DFT results

Ba7Sr5 in #12 | r2SCAN | elastic constant (C44): 2.5 GPa | elastic constant (C55): 10.2 GPa | elastic constant (C66): 9.7 GPa | elastic constant (C15): 0.0 GPa | elastic constant (C25): -0.4 GPa | elastic constant (C35): 0.0 GPa
ScTaAl2 in P4/mmm | r2SCAN | elastic constant (C11): 237 GPa | elastic constant (C12): 54.7 GPa | elastic constant (C13): 67.0 GPa | elastic constant (C33): 204 GPa | elastic constant (C44): 107 GPa | elastic constant (C66): 37.8 GPa
Bi3SbO7 in #2 | r2SCAN | elastic constant (C45): -21.2 GPa | elastic constant (C46): -1.3 GPa | elastic constant (C56): 7.3 GPa
SnSbSe4 in #12 | r2SCAN+rVV10 | elastic constant (C44): 32.1 GPa | elastic constant (C55): 15.6 GPa | elastic constant (C66): 11.0 GPa | elastic constant (C15): -1.1 GPa | elastic constant (C25): 1.2 GPa | elastic constant (C35): -14.6 GPa
Pt(NH3)2Cl2 in P-1 | r2SCAN+rVV10 | elastic constant (C24): -1.0 GPa | elastic constant (C25): -0.2 GPa | elastic constant (C26): 3.2 GPa | elastic constant (C34): 4.5 GPa | elastic constant (C35): 1.2 GPa | elastic constant (C36): 0.4 GPa
YPd5Sn2 in #71 | r2SCAN | elastic constant (C11): 153 GPa | elastic constant (C12): 94.2 GPa | elastic constant (C13): 101 GPa | elastic constant (C22): 186 GPa | elastic constant (C23): 103 GPa | elastic constant (C33): 213 GPa
Ti2Pd3 in #12 | r2SCAN | elastic constant (C44): 78.3 GPa | elastic constant (C55): 48.8 GPa | elastic constant (C66): 88.1 GPa | elastic constant (C15): 16.0 GPa | elastic constant (C25): -20.5 GPa | elastic constant (C35): -12.0 GPa
bismuth diselenide in #12 | r2SCAN+rVV10 | elastic constant (C46): -2.5 GPa
Pd7Zn3 in #12 | r2SCAN | elastic constant (C44): 51.0 GPa | elastic constant (C55): 35.4 GPa | elastic constant (C66): 59.7 GPa | elastic constant (C15): 21.0 GPa | elastic constant (C25): 7.9 GPa | elastic constant (C35): -24.7 GPa
Mo3Fe8Ir in #156 | r2SCAN | elastic constant (C11): 310 GPa | elastic constant (C12): 117 GPa | elastic constant (C13): 139 GPa | elastic constant (C33): 339 GPa | elastic constant (C44): 70.4 GPa | elastic constant (C14): 2.7 GPa
Ni4AlGe in #26 | r2SCAN | elastic constant (C11): 276 GPa | elastic constant (C12): 171 GPa | elastic constant (C13): 134 GPa | elastic constant (C22): 316 GPa | elastic constant (C23): 107 GPa | elastic constant (C33): 315 GPa
Rb2W3O9(TeO3) in #159 | r2SCAN | elastic constant (C11): 163 GPa | elastic constant (C12): 65.4 GPa | elastic constant (C13): 24.5 GPa | elastic constant (C33): 54.7 GPa | elastic constant (C44): 12.9 GPa | elastic constant (C15): 3.1 GPa
Mg8PtZn2 in #12 | r2SCAN | elastic constant (C11): 90.0 GPa | elastic constant (C12): 17.5 GPa | elastic constant (C13): 30.4 GPa | elastic constant (C22): 109 GPa | elastic constant (C23): 36.1 GPa | elastic constant (C33): 102 GPa
Tb2Al3Si2 in #12 | r2SCAN | elastic constant (C44): 92.8 GPa | elastic constant (C55): 70.3 GPa | elastic constant (C66): 70.6 GPa | elastic constant (C15): 4.7 GPa | elastic constant (C25): 2.9 GPa | elastic constant (C35): 3.4 GPa
Cu2CrS4 in #121 | r2SCAN+rVV10 | elastic constant (C11): 122 GPa | elastic constant (C12): 19.9 GPa | elastic constant (C13): 14.0 GPa | elastic constant (C33): 33.1 GPa | elastic constant (C44): 13.1 GPa | elastic constant (C66): 24.2 GPa
MnPd4CuGa2 in P4/mmm | r2SCAN | elastic constant (C11): 263 GPa | elastic constant (C12): 80.9 GPa | elastic constant (C13): 140 GPa | elastic constant (C33): 217 GPa | elastic constant (C44): 69.5 GPa | elastic constant (C66): -1.0 GPa
BP4S3Br3 in #11 | r2SCAN+rVV10 | elastic constant (C46): -1.7 GPa
Sr2Pb3O8 in C2/m | r2SCAN | elastic constant (C46): -0.6 GPa
EuTl3 in P63/mmc | r2SCAN | elastic constant (C11): 42.3 GPa | elastic constant (C12): 32.2 GPa | elastic constant (C13): 32.5 GPa | elastic constant (C33): 59.9 GPa | elastic constant (C44): 12.9 GPa
PdC10N2H8Br2Cl2 in #2 | r2SCAN+rVV10 | elastic constant (C11): 19.2 GPa | elastic constant (C12): 14.1 GPa | elastic constant (C13): 14.5 GPa | elastic constant (C22): 20.5 GPa | elastic constant (C23): 10.0 GPa | elastic constant (C33): 25.2 GPa
Sc4PdGa3 in P4/mmm | r2SCAN | elastic constant (C11): 123 GPa | elastic constant (C12): 77.7 GPa | elastic constant (C13): 78.3 GPa | elastic constant (C33): 112 GPa | elastic constant (C44): 63.7 GPa | elastic constant (C66): 67.3 GPa
CoIr5 in #12 | r2SCAN | elastic constant (C44): 160 GPa | elastic constant (C55): 225 GPa | elastic constant (C66): 247 GPa | elastic constant (C15): -30.6 GPa | elastic constant (C25): 16.3 GPa | elastic constant (C35): 13.8 GPa
tetragonal BaNi2As2 in #139 | r2SCAN | elastic constant (C11): 140 GPa | elastic constant (C12): 18.4 GPa | elastic constant (C13): 58.6 GPa | elastic constant (C33): 85.7 GPa | elastic constant (C44): 31.4 GPa | elastic constant (C66): 19.6 GPa
MgNiGe2 in Cmcm | r2SCAN | elastic constant (C11): 168 GPa | elastic constant (C12): 63.2 GPa | elastic constant (C13): 75.4 GPa | elastic constant (C22): 153 GPa | elastic constant (C23): 51.1 GPa | elastic constant (C33): 146 GPa
potassium octafluorotantalate in #186 | r2SCAN | elastic constant (C11): 55.6 GPa | elastic constant (C12): 29.5 GPa | elastic constant (C13): 19.9 GPa | elastic constant (C33): 49.0 GPa | elastic constant (C44): 14.4 GPa
Ba6Ag2Zn in #69 | r2SCAN+rVV10 | elastic constant (C44): 7.3 GPa | elastic constant (C55): 13.5 GPa | elastic constant (C66): 7.2 GPa
ZrOs2 in P63/mmc | r2SCAN | elastic constant (C11): 438 GPa | elastic constant (C12): 214 GPa | elastic constant (C13): 203 GPa | elastic constant (C33): 407 GPa | elastic constant (C44): 80.2 GPa
Sc4AsSe2S in P2/m | r2SCAN | elastic constant (C46): 23.2 GPa
Sr2CoGe2O7 in #113 | r2SCAN+U | elastic constant (C11): 131 GPa | elastic constant (C12): 74.2 GPa | elastic constant (C13): 53.8 GPa | elastic constant (C33): 139 GPa | elastic constant (C44): 30.4 GPa | elastic constant (C66): 44.1 GPa
Mg4IrZn2 in #166 | r2SCAN | elastic constant (C11): 132 GPa | elastic constant (C12): 60.4 GPa | elastic constant (C13): 22.3 GPa | elastic constant (C33): 138 GPa | elastic constant (C44): 44.3 GPa | elastic constant (C14): -12.3 GPa
Ca2IrPt3Ga4 in #115 | r2SCAN | elastic constant (C11): 157 GPa | elastic constant (C12): 91.1 GPa | elastic constant (C13): 110 GPa | elastic constant (C33): 167 GPa | elastic constant (C44): 34.2 GPa | elastic constant (C66): 45.5 GPa
Ba5OS4 in #79 | r2SCAN+rVV10 | elastic constant (C11): 94.0 GPa | elastic constant (C12): 27.8 GPa | elastic constant (C13): 18.4 GPa | elastic constant (C33): 91.8 GPa | elastic constant (C44): 18.6 GPa | elastic constant (C66): 28.4 GPa